We ran MACE-MPA-0+D3(BJ) (machine-learned potential) on CoIrSi2 (001) (space group P2_1) (13.7 Å film) and found that its surface energy is 2.6 J/m^2. When Al4CuRh (100) (space group I422) (12.0 Å film) is calculated with DFT-PBE (remark: doubtful: it includes the strain energy of another functional's geometry), the surface energy is 1.5 J/m^2. We ran DFT-PBE on NbPS4 (100) (space group I-4) (14.1 Å film) (remark: doubtful: it includes the strain energy of another functional's geometry) and found that its surface energy is -0.1 J/m^2. We ran PET-OMat-S (machine-learned potential) on CoRh (10-10) (space group R-3m) (5.3 Å film) and found that its surface energy is 2.2 J/m^2. We ran DFT-PBEsol on the (10-10) surface of NiAg (space group R-3m) (3.9 Å film) and found that its surface energy is 1.6 J/m^2. We ran DFT-PBEsol on orthorhombic platinum monosilicide (010) (space group Pnma) (3.6 Å film) and found that its surface energy is 1.4 J/m^2. When HfN3Ti2 (001) (space group Immm) (13.7 Å film) is calculated with DFT-PBE (remark: doubtful: it includes the strain energy of another functional's geometry), the surface energy is 2.7 J/m^2. When As2BaCr2 (101) (space group I4/mmm) (3.8 Å film) is calculated with DFT-PBEsol (remark: not the ground state), the surface energy is 1.1 J/m^2. When PbSSeSn (11-20) (space group R3m) (8.4 Å film) is calculated with DFT-PBEsol, the surface energy is 0.3 J/m^2. When NaPZn (100) (space group P4/nmm) (10.0 Å film) is calculated with DFT-PBEsol, the surface energy is 0.6 J/m^2. We ran DFT-PBEsol on N2TiW (11-20) (space group P-6m2) (8.5 Å film) and found that its surface energy is 3.1 J/m^2. We ran PBEsol+D3(BJ) on AsIn2P (11-20) (space group R3m) (8.6 Å film) (remark: doubtful: it includes the strain energy of another functional's geometry) and found that its surface energy is 0.8 J/m^2. We ran EAM (force field) on AgAuPt2 (010) (space group C2/m) (5.6 Å film) and found that its surface energy is 1.7 J/m^2. We ran r2SCAN+rVV10 on AlGaIn3P5 (010) (space group Cm) (8.1 Å film) and found that its surface energy is 0.9 J/m^2. When AlGa3Sb4 (010) (space group Cm) (6.5 Å film) is calculated with MACE-MPA-0 (machine-learned potential), the surface energy is 0.4 J/m^2. We ran DFT (r2SCAN) on the (110) surface of Th3B2C3 (space group P2/m) (13.0 Å film) (remark: doubtful: it includes the strain energy of another functional's geometry) and found that its surface energy is 1.1 J/m^2. We ran PET-OMat-S (machine-learned potential) on GeN4Si2 (010) (space group P2_1/m) (7.4 Å film) and found that its surface energy is 2.4 J/m^2. We ran DFT (r2SCAN) on B4V3 (100) (space group Immm) (5.9 Å film) (remark: doubtful: it includes the strain energy of another functional's geometry) and found that its surface energy is 4.0 J/m^2. We ran SevenNet-l3i5 (machine-learned potential) on the (010) surface of Ge5SSeTe3 (space group Cm) (4.1 Å film) and found that its surface energy is 0.2 J/m^2. When L21 Co2SnV (110) (6.3 Å film) is calculated with DFT-PBEsol, the surface energy is 1.8 J/m^2. When the (11-20) facet of Ag (metallic silver) (space group R-3m) (7.1 Å film) is calculated with CHGNet 0.3.0 (machine-learned potential), the surface energy is 0.6 J/m^2. Measurements on Ag (Fm-3m) find a mean surface energy of 1.14 J/m² (crystal-vapour). We ran DFT-PBE on Pb6S5Se (10-10) (space group P-3m1) (7.4 Å film) and found that its surface energy is 0.3 J/m^2. When AsHgK2 (10-10) (space group P6_3/mmc) (4.5 Å film) is calculated with DFT-PBE (remark: doubtful: it includes the strain energy of another functional's geometry), the surface energy is 0.1 J/m^2. We ran DFT-PBEsol on CdMgSc2V2 (100) (space group Cmmm) (3.8 Å film) and found that its surface energy is 1.3 J/m^2. We ran DFT-PBE on calcium dicarbide-II (010) (space group C2/c) (6.1 Å film) (remark: doubtful: it includes the strain energy of another functional's geometry) and found that its surface energy is 0.9 J/m^2. We ran DFT-PBE on the (110) facet of BaWO4 (barium tungsten oxide) (space group I4_1/amd) (5.7 Å film) and found that its surface energy is 0.4 J/m^2. When the (010) surface of CoNiGeSi (space group Pmn21) (16.0 Å film) is calculated with PET-OMat-S (machine-learned potential), the surface energy is 1.8 J/m^2. We ran DFT (LDA) on Al5NP4 (100) (space group Imm2) (7.5 Å film) (remark: doubtful: it includes the strain energy of another functional's geometry) and found that its surface energy is 1.0 J/m^2. We ran DFT (r2SCAN) on the (001) surface of InGaAlN3 (space group P21) (14.7 Å film) (remark: doubtful: it includes the strain energy of another functional's geometry) and found that its surface energy is 2.1 J/m^2. We ran DFT-PBE on α-molybdenum monoboride (110) (5.5 Å film) and found that its surface energy is 2.8 J/m^2. We ran DFT-PBE on CGe2Si3 (100) (space group Imm2) (3.6 Å film) and found that its surface energy is 0.8 J/m^2. When the (100) surface of GeSiN2O (space group P21) (14.4 Å film) is calculated with MACE-MPA-0 (machine-learned potential), the surface energy is 1.6 J/m^2.